Simulation summary

Bi at a substitutional site next to B at a substitutional site in diamond-cubic germanium (at the measured lattice, charge 0, C3v symmetry, local vibrational mode: the 2nd highest of 2) was studied in DFT (r2SCAN), where its harmonic wavenumber ν̃ equals 465 cm⁻¹, its ω$_{harm}$ (64-site cell, 1 k-point) equals 472 cm⁻¹ and its harmonic vibrational frequency with the defect's ¹¹B replaced by ¹⁰B equals 487 cm⁻¹. The reaction H2O → OH* + H* (dissociative adsorption) on bare Ta(110) (1.23 nm² cell) was studied in rev-vdW-DF2//r2SCAN+rVV10 (remark: r2SCAN+rVV10 missed its lab check on barriers), where its ΔE‡ (from the adsorbed state) equals 0.15 eV, its saddle-point energy relative to the separated reactants equals -0.53 eV and its ΔE‡_rev equals 2.48 eV. Within HISS, vacant N site near the boundary between non-crystalline Al$_2$O$_3$ and non-crystalline Si$_3$N$_4$ (layer: amorphous Si$_3$N$_4$, distance from interface 2: 1.2 Å, bonded atoms: 3 Si) (remark: one site in one model; shallow levels aren't counted; the defect moves or rebonds away from this site) is found to have a lowest-formation-energy charge state with the Fermi level at the valence band edge of amorphous Si$_3$N$_4$ of 1 e and a stable defect charge for the Fermi level at the bottom of the conduction band of amorphous Si$_3$N$_4$ of -1 e. Within hybrid DFT (HSE06), Zn on Al's site next to a vacancy of Al in alpha-Al2O3 (space group R-3c) (charge -1, spin 3/2, about C1 symmetry, nucleus: O with 3 Al at 1.87 to 1.93 Å, 3.26 Å from the atom with the most spin) (remark: the ground state is unsure) is found to have a l = 1 component of the spin population in the atom's PAW sphere of 0.640 electrons. tetragonal SnO$_2$ (P42/mnm) doped with 5.7×10²⁰ cm⁻³ As (2.08% of the Sn sites) (periodically repeated neutral dopants, lattice constants fixed at the undoped r2SCAN values, no SOC) was studied in TASK on r2SCAN geometries (remark: the same calculation in HSE06 missed its lab check), where its optical bandgap increase with E$_F$ raised rigidly in the undoped host bands to give the same electron count equals 0.956 eV, its optical effective mass of the undoped host in the rigid-band approximation at the same electron concentration equals 0.358 m_0 and its unscreened plasma frequency ħω_p (rigid-band model of the undoped host, same electron density) equals 1.49 eV. Within PBEsol ΔSCF on HSE06 geometries, an O atom (bonded to 3 Hf at 2.10 to 2.20 Å; 2.5 Å from the defect's centre; 2.4 Å into the amorphous HfO2 from the interface) at a Si dangling bond (backed by three Si) with added OH (charge 0; 0.5 Å into the amorphous HfO2 from the interface) in a stack of HfO2 on Si(001) (remark: atoms' shifts narrowly missed their lab check; one small model of the interface) is found to have an O 1s chemical shift relative to the same atom in the absence of the defect of 0.32 eV, an initial-state contribution to the O 1s core-level shift relative to the same atom without the defect of 0.21 eV and a final-state contribution to the O 1s core-level shift relative to the same atom without the defect of 0.11 eV. Within DFT (PBEsol), Ag impurity at the bcc-Mo Σ11(113)[1$\bar{1}$0] STGB (solute concentration at the boundary of 1 atom/0.99 nm²) (remark: only its sign in r2SCAN was checked against measurements) is found to have a Rice-Wang strengthening energy per solute atom (positive = strengthening, negative = embrittling), solute left at its as-cleaved site of -0.80 eV. An In atom (bonded to 5 O; 2.61 Å from the defect) at an O vacancy with one H 2.6 Å away (charge -1; as H on metal; the missing O was bonded to 3 In; the metals nearest to the vacant site are In at 1.7 Å, In at 1.8 Å, In at 2.3 Å, In at 3.1 Å and Ga at 3.4 Å) in amorphous In-Ga-Zn oxide (In:Ga:Zn = 2:1:1) was studied in DFT (r2SCAN) (remark: not checked against measurements; a learned potential made the glass; it may ionize in a larger cell; metals trap two of the electrons, and in HSE06 such forms are almost never as stable as charge +1; without the cell's charged background, about 0.2 eV higher per unit of positive charge; with the core hole its sign may differ), where its In 1s binding energy shift in the initial-state approximation, relative to the In mean in the pristine film equals 0.37 eV and its initial-state contribution to the In 1s binding energy shift, referenced to the same atom with no defect present equals -0.07 eV. outward diffusion of S at the Al-terminated Al3Ta(110) surface (1.4 S atoms/nm², from its most stable site 2.15 to 5 Å deep to that on the surface) was studied in BEEF-vdW on rescaled rev-vdW-DF2 geometries (remark: not checked against measurements; metastable, as a structure with a displaced host atom lies over 1 eV lower; the saddle leads to a state with a displaced host atom; not the effective barrier, as the route passes a lower minimum that would trap the atom), where its transition-state energy relative to the initial state, excluding zero-point energy equals 0.67 eV. the gas-phase dissociative electron attachment e⁻ + ScPhCl2 → ScPhCl + Cl⁻ was studied in r2SCAN-D4//ωB97X-D3(BJ) (remark: not checked against measurements), where its thermochemical reaction threshold ΔE(0 K) equals 1.76 eV. An O atom (bonded to 1 In and 4 Zn; 3.49 Å from the defect) at interstitial H (charge +1; as a hydroxyl; nearest metals Zn at 2.2 Å, Zn at 2.3 Å, Zn at 2.5 Å, Zn at 2.8 Å and Zn at 2.9 Å) in amorphous In-Zn-O with In:Zn = 1:5 was studied in LAK on r2SCAN geometries (remark: such values missed their lab check; a learned potential made the glass; the sign means little, as η is near 1), where its C_Q(¹⁷O) equals -2.81 MHz. An O atom (neighbours In at 2.08 Å (which has 4 O), In at 2.21 Å (5 O), In at 2.32 Å (6 O), In at 2.34 Å (4 O); 3.19 Å from the defect) at an O vacancy holding one H (charge 0; as H on metal; the missing O was bonded to 1 In and 3 Zn; nearest metals Zn at 2.0 Å, Zn at 2.0 Å, In at 2.2 Å, Zn at 2.8 Å and In at 3.0 Å) in amorphous InGaZnO_x (In/Ga/Zn molar ratio 3/1/1) was studied in DFT (r2SCAN) (remark: not checked against measurements; a learned potential made the glass; it may ionize in a larger cell; this form is never the stable one in HSE06), where its contact hyperfine parameter for O-17 equals -125 MHz, its principal ¹⁷O hyperfine coupling constant of smallest magnitude equals -105 MHz, its ¹⁷O hyperfine principal value (intermediate in magnitude) equals -105 MHz and its principal value of A(¹⁷O) with the largest magnitude equals -164 MHz. Within hybrid DFT (HSE06), Hf-site W next to O-site C in HfZrO$_4$ (HZO) (space group Pc) (polar orthorhombic phase, Hf and Zr in alternate (001) planes, charge -1, spin 1/2, on the O site with 1 Hf and 2 Zr at a mean 2.11 Å, about C1 symmetry, nucleus: Zr with 6 O at 2.10 to 2.28 Å and 1 C at 2.15 Å, 3.53 Å from the atom with the most spin) (remark: not checked against measurements) is found to have a ⁹¹Zr nuclear quadrupole coupling constant (NQCC) of -24.4 MHz and an EFG asymmetry parameter η of 0.58. Intact adsorbed AlEt3 on bare GaAs(110) surface (0.74 nm⁻² coverage) was studied in r2SCAN on r2SCAN+rVV10 geometries (remark: partly dissociated, with a bond stretched by over 18%), where its change in vacuum level on adsorption (after minus before) equals -0.45 eV. the reaction H2* → 2 H* on Al/Ir-terminated IrAl(110) precovered with 8.8 Cl per nm² (1.02 nm² cell) was studied in harmonic transition-state theory on RPBE//rev-vdW-DF2 (remark: the barrier may be too low, as DFT didn't follow the whole path), where its log10 k$_{fwd}$ (s⁻¹) at 200 °C equals -11.6, its log10 k$_{fwd}$ (s⁻¹) at 300 °C equals -8.0, its log10 k$_{fwd}$ (s⁻¹) at 400 °C equals -5.4 and its log10 of the unblocked reaction probability per gas-surface encounter at 300 °C (no blocking by the layer) equals -20.0. The reaction C2H5* → H* + C2H4(g) (β-hydride elimination; the group's β H atom goes to a surface P atom that is bonded to its site) at two bonded surface atoms (In-C2H5 and bare P) on InP(111)A-2×2, otherwise clean (cell cross-section 1.80 nm² parallel to the surface) was studied in transition-state theory on RPBE//r2SCAN+rVV10 (remark: not checked against measurements), where its lg(k/s⁻¹) at 400 °C equals 3.4, its lg(k/s⁻¹) at 550 °C equals 5.1 and its lg(k/s⁻¹) at 700 °C equals 6.3.